DFT results

When NaAlVO4 (space group I-4) is calculated with LDA (remark: doubtful: it includes the strain energy of another functional's geometry), the enthalpy of formation is -2.66 eV/atom.

We ran HSE06 on VPt2Ni2 (space group C2/m) and found that its atomic volume is 12.7 Å^3/atom.